Simulation summary

Mn segregant at the Ta-terminated Ir(111)/WC-type TaN(0001) coincidence interface, A = 1.02 nm² per solute, coincidence lattice of 16:13 surface meshes, azimuthal rotation 13.9°, TaN strained by 2.7% and 2.7% | PBEsol (remark: the same calculation in r2SCAN missed its lab check; an idealized interface, with no sites tried inside the TaN; the conductor would break within itself first) | ΔW_sep per solute atom (Rice-Wang), solute on the TaN fracture surface, negative for embrittlement 1.22 eV
Mg segregant at the Σ3 (112)[1-10] STGB in bcc W, 0.74 nm² per solute atom | RPBE (remark: only its sign in r2SCAN was checked against measurements) | Rice-Wang strengthening energy per solute atom (positive = strengthening, negative = embrittling), solute left at its as-cleaved site -1.59 eV
Si at the coincidence interface of Ru(0001) with two sheets of graphene, interfacial area of 0.82 nm² per solute, 13:16 surface-cell matching, rotated 13.9°, strains of -1% and -1% applied to the graphene | r2SCAN+rVV10 (remark: the same calculation in r2SCAN missed its lab check; an idealized interface, with no sites tried inside the graphene) | Rice-Wang strengthening energy per solute atom (negative if embrittling) with the solute on the graphene fracture surface 5.84 eV | work-of-separation change per unit area (solute on the graphene free surface after fracture) 1.14 J/m^2
RuAl (CsCl prototype), Σ3 (111)[1-10] symmetric tilt grain boundary, Zn on Ru site, 0.62 nm² per solute atom | RPBE (remark: not checked against measurements; a lower, rearranged form isn't counted; the fracture surfaces are metastable) | free-surface minus interface segregation energy per solute atom (Rice-Wang, negative = embrittling), with the most stable site on either fracture surface -1.77 eV
Cu at the coincidence interface of Ir(111) with bcc Ta(110), solute coverage 1 atom per 0.77 nm², 6:5 coincidence cell, 19.5° rotation, Ta strained 0.8% and -1.3% | PBEsol (remark: the same calculation in r2SCAN missed its lab check; an idealized interface, with no sites tried inside the Ta; the conductor would break within itself first) | change in Griffith work of interfacial separation per solute atom (Rice-Wang, negative if embrittling), solute on the tantalum fracture surface -0.26 eV
S segregated to the coincidence interface between W(001) and TiN(001), A = 0.80 nm² per solute, coincidence lattice of 8:9 surface meshes, azimuthal rotation 45°, TiN strained by -0.2% and -0.2% | PBEsol (remark: the same calculation in r2SCAN missed its lab check; an idealized interface, with no sites tried inside the TiN) | ΔW_sep per solute atom (Rice-Wang), solute on the TiN fracture surface, negative for embrittlement 0.83 eV
platinum at the commensurate interface between Cu(111) and the Ta-terminated (0001) surface of trigonal Ta₂N, A = 0.72 nm² per solute, coincidence lattice of 13:9 surface meshes, azimuthal rotation 13.9°, Ta₂N strained by -1.2% and -1.2% | PBEsol (remark: the same calculation in r2SCAN missed its lab check; an idealized interface, with no sites tried inside the Ta2N; the conductor would break within itself first) | change in Griffith work of interfacial separation per solute atom (Rice-Wang, negative if embrittling), solute on the copper fracture surface 0.22 eV
F-doped Au Σ5 (210)[001] symmetric tilt grain boundary (fcc), 0.76 nm² per solute atom | PBEsol (remark: only its sign in r2SCAN was checked against measurements) | Rice-Wang strengthening energy per solute atom (positive = strengthening, negative = embrittling), solute left at its as-cleaved site -0.62 eV
Ti substituting for Sc at the coincidence interface of Al3Sc(111) with Ti-terminated TiN(111), A = 0.87 nm² per solute, coincidence lattice of 1:4 surface meshes, azimuthal rotation 0°, TiN strained by -3.4% and -3.4% | r2SCAN (remark: this method missed its lab check; an idealized interface, with no sites tried inside the TiN; the conductor would break within itself first) | ΔW_sep per solute atom (Rice-Wang), solute on the TiN fracture surface, negative for embrittlement 3.10 eV | solute-induced change in the work of separation per unit area, with the solute left on the TiN fracture surface 0.57 J/m^2
Sn at the Σ5 (310)[001] symmetric tilt grain boundary in fcc Ir, one solute atom per 0.94 nm² | r2SCAN (remark: only its sign was checked against measurements) | free-surface minus interface segregation energy per solute atom (Rice-Wang, negative = embrittling), with the most stable site on either fracture surface -1.98 eV | work of separation with solute minus that without, per area (solute at the most stable site of either fracture surface) -0.34 J/m^2
substitutional S on a Si site at the C54 TiSi₂(001)/N-terminated TiN(111) coincidence interface, one solute per 1.38 nm² of interface, 7:19 surface-cell match, rotation angle 4.2°, TiN under -3.1% and -3.6% in-plane strain, a shortest, c longest | RPBE (remark: the same calculation in r2SCAN missed its lab check; an idealized interface, with no sites tried inside the TiN; may depend strongly on the coverage; the host has moments that may be an artifact; the conductor would break within itself first; the fracture surfaces are metastable) | ΔW_sep per solute atom (Rice-Wang), solute on the TiSi₂ fracture surface, negative for embrittlement -2.17 eV
Sc segregated to the coincidence interface between Cu(111) and Ru(0001), solute coverage 1 atom per 0.72 nm², 13:12 coincidence cell, 16.1° rotation, Ru strained -2.7% and -2.7% | PBEsol (remark: the same calculation in r2SCAN missed its lab check; an idealized interface, with no sites tried inside the Ru; the conductor would break within itself first) | change in Griffith work of interfacial separation per solute atom (Rice-Wang, negative if embrittling), solute on the copper fracture surface 0.15 eV